When orthorhombic Nb2 Ta1 V2 (Cmcm) is calculated with N12 (remark: doubtful: it relaxed to a cell whose proportions differ from the given one's by over 8%), the near-Fermi-level density of states (DOS, window half-width ≈ 0.4 eV) is 1.458 states/eV per atom.
When tetragonal Ag1 Al1 (P4/nmm) is calculated with AM05, the near-Fermi-level density of states (DOS, window half-width ≈ 0.4 eV) is 0.240 states/eV per atom.
When monoclinic Bi2 P1 Sb1 Y4 (P2/m) is calculated with DFT-HSE06, the near-Fermi-level density of states (DOS, window half-width ≈ 0.4 eV) is 0.115 states/eV per atom.
When orthorhombic Ge2 P3 Pb1 W6 (Cmm2) is calculated with OFR2, the near-Fermi-level density of states (DOS, window half-width ≈ 0.4 eV) is 0.457 states/eV per atom.
We ran DFT-r2SCAN on monoclinic C1 Ge1 Si10 (Cm) and found that its near-Fermi-level density of states (DOS, window half-width ≈ 0.4 eV) is 0.051 states/eV per atom, its maximum zone-centre vibrational frequency of the computational cell is 684.6 1/cm and its alloy formation enthalpy from the P3m1 parent compounds Si5C and Si5Ge is -0.890 meV atom⁻¹.
We ran DFT-r2SCAN on trigonal C1 Zr6 (P-31m) and found that its near-Fermi-level density of states (DOS, window half-width ≈ 0.4 eV) is 0.897 states/eV per atom and its maximum zone-centre vibrational frequency of the computational cell is 537.5 1/cm.
We ran DFT-PBEsol on hexagonal ordered Mg0.25Cd0.75B2 (P6/mmm) and found that its near-Fermi-level density of states (DOS, window half-width ≈ 0.4 eV) is 0.220 states/eV per atom and its alloy formation enthalpy from the P6/mmm parent compounds MgB2 and CdB2 is 5.924 meV atom⁻¹.
We ran DFT-r2SCAN on tetragonal Ca8 Cd1 Pd3 (P422) and found that its near-Fermi-level density of states (DOS, window half-width ≈ 0.4 eV) is 0.667 states/eV per atom.
We ran GAM on orthorhombic Mo3 Nb1 W1 (Cmcm) and found that its near-Fermi-level density of states (DOS, window half-width ≈ 0.4 eV) is 0.451 states/eV per atom, its Voigt–Reuss–Hill shear modulus is 149.5 GPa, its Young's modulus E in the Hill approximation is 374.9 GPa, its maximum zone-centre vibrational frequency of the computational cell is 279.2 1/cm, its νH is 0.254 and its polycrystalline longitudinal sound velocity is 6.252 km/s.
We ran optB88-vdW on orthorhombic Ru3 Ta2 (Fmmm) and found that its near-Fermi-level density of states (DOS, window half-width ≈ 0.4 eV) is 0.703 states/eV per atom.
When Nb2VAu9 (P-3m1) is calculated with PBEsol+SOC (remark: doubtful: a missing or small moment may come from starting with too little spin, or none), the near-Fermi-level density of states (DOS, window half-width ≈ 0.4 eV) is 1.395 states/eV per atom and the max. atomic spin moment ms is 2.522 μB.
We ran r2SCAN+D3(BJ)-ATM on Hf3Zn2CdGa6 (C2/m) and found that its near-Fermi-level density of states (DOS, window half-width ≈ 0.4 eV) is 0.264 states/eV per atom and its alloy formation enthalpy from the P4/mmm parent compounds HfZnGa2 and HfCdGa2 is 10.29 meV atom⁻¹.
We ran r2SCAN+SOC on trigonal C1 N5 V6 (P-3m1) and found that its near-Fermi-level density of states (DOS, window half-width ≈ 0.4 eV) is 0.774 states/eV per atom.
When La4Rh4AgAu (C2/m) is calculated with DFT-PBEsol, the near-Fermi-level density of states (DOS, window half-width ≈ 0.4 eV) is 0.656 states/eV per atom, the Voigt–Reuss–Hill shear modulus is 18.45 GPa, the Young's modulus E in the Hill approximation is 51.38 GPa, the maximum zone-centre vibrational frequency of the computational cell is 174.6 1/cm, the alloy formation enthalpy from the Cmmm parent compounds La2Rh2Au and La2Rh2Ag is 3.091 meV atom⁻¹ and the νH is 0.392.
When cubic Au4 Cd3 Ga1 Mg4 (P-43m) is calculated with rev-vdW-DF2 (remark: doubtful), the near-Fermi-level density of states (DOS, window half-width ≈ 0.4 eV) is 0.434 states/eV per atom.
When tetragonal Au2 Pt3 Rh3 Zn4 (I4/mmm) (under uniaxial strain of -2.4% in the [001] direction, other dimensions fixed) is calculated with DFT-HSE06, the near-Fermi-level density of states (DOS, window half-width ≈ 0.4 eV) is 0.442 states/eV per atom, the total energy per atom referenced to zero strain is 6.129 meV atom⁻¹ and the applied uniaxial stress (σ > 0 for tension) is -5.558 GPa.
We ran BEEF-vdW on monoclinic ordered HfTe2.5Se0.5 (Pm) and found that its near-Fermi-level density of states (DOS, window half-width ≈ 0.4 eV) is 0.282 states/eV per atom and its alloy formation enthalpy from the P21/m parent compounds HfSe3 and HfTe3 is 7.251 meV atom⁻¹.
When rhombohedral Al2 B5 N6 P1 (R3m) (biaxial ε∥ = +1.5%, (0001) plane) is calculated with GFN1-xTB (tight binding), the near-Fermi-level density of states (DOS, window half-width ≈ 0.4 eV) is 0.049 states/eV per atom, the total energy per atom referenced to zero strain is 4.434 meV atom⁻¹ and the average in-plane stress (tensile positive) is 5.486 GPa.
We ran DFT-PBEsol on tetragonal C4 Ca3 Fe4 La1 (I4mm) (biaxial ε∥ = -1.5%, (100) plane) and found that its near-Fermi-level density of states (DOS, window half-width ≈ 0.4 eV) is 0.788 states/eV per atom, its total energy per atom referenced to zero strain is 4.013 meV atom⁻¹ and its average in-plane stress (tensile positive) is -2.709 GPa.
We ran vdW-DF-cx on hexagonal Mo2 Pt1 S8 W1 (P-6m2) and found that its near-Fermi-level density of states (DOS, window half-width ≈ 0.4 eV) is 0.254 states/eV per atom.
We ran DFT-PBEsol on monoclinic Ag3 Mg2 Sn1 (C2/m) (remark: doubtful: the cells may differ in a second way, such as a distortion that only some of them made, so their differences needn't come from the stated change) and found that its near-Fermi-level density of states (DOS, window half-width ≈ 0.4 eV) is 0.278 states/eV per atom and its maximum zone-centre vibrational frequency of the computational cell is 247.8 1/cm.
We ran DFT-r2SCAN on hexagonal ordered Ta0.5Nb0.5C (P-6) and found that its near-Fermi-level density of states (DOS, window half-width ≈ 0.4 eV) is 0.465 states/eV per atom.
When Sc6CuAuIn4 (I4/mmm) (+1.5% biaxial strain in the (001) plane) is calculated with r2SCAN+D3(BJ)-ATM, the near-Fermi-level density of states (DOS, window half-width ≈ 0.4 eV) is 0.696 states/eV per atom, the total energy per atom referenced to zero strain is 1.504 meV atom⁻¹ and the average in-plane stress (tensile positive) is 0.910 GPa.
When rhombohedral Si11 Sn3 (R3m) (at the lattice parameters of Ge3Si11) is calculated with WC, the near-Fermi-level density of states (DOS, window half-width ≈ 0.4 eV) is 0.107 states/eV per atom.
We ran optB88-vdW on LiCa3Ru2Ga6 (R3m) and found that its near-Fermi-level density of states (DOS, window half-width ≈ 0.4 eV) is 0.575 states/eV per atom.
When monoclinic As1 C1 P1 V2 (P2/m) is calculated with HSE06+D3(BJ), the near-Fermi-level density of states (DOS, window half-width ≈ 0.4 eV) is 0.296 states/eV per atom and the maximum zone-centre vibrational frequency of the computational cell is 711.5 1/cm.
We ran DFT-PBEsol on monoclinic Sc2Te3 (scandium(III) telluride) (C2/c) and found that its near-Fermi-level density of states (DOS, window half-width ≈ 0.4 eV) is 0.146 states/eV per atom and its maximum zone-centre vibrational frequency of the computational cell is 253.6 1/cm.
When monoclinic Al2 Ga1 In3 P6 (C2/m) is calculated with BLYP, the near-Fermi-level density of states (DOS, window half-width ≈ 0.4 eV) is 0.526 states/eV per atom.
We ran r2SCAN+rVV10 on rhombohedral Ag3 Bi6 Ni1 Pt2 (R-3) and found that its near-Fermi-level density of states (DOS, window half-width ≈ 0.4 eV) is 0.354 states/eV per atom and its alloy formation enthalpy from the P-3m1 parent compounds PtAgBi2 and NiAgBi2 is 1.273 meV atom⁻¹.
When monoclinic Al4 Au4 Ti1 Zr3 (C2/m) is calculated with PBEsol+SOC, the near-Fermi-level density of states (DOS, window half-width ≈ 0.4 eV) is 0.738 states/eV per atom, the max. atomic spin moment ms is 0.411 μB and the largest single-atom μ_orb (magnitude) is 0.011 μB.
When monoclinic Pt1 Ru2 Ta1 (C2/m) is calculated with WC, the near-Fermi-level density of states (DOS, window half-width ≈ 0.4 eV) is 0.741 states/eV per atom.
When orthorhombic ordered FeSn0.5Ge0.5 (Immm) is calculated with AM05, the near-Fermi-level density of states (DOS, window half-width ≈ 0.4 eV) is 0.797 states/eV per atom.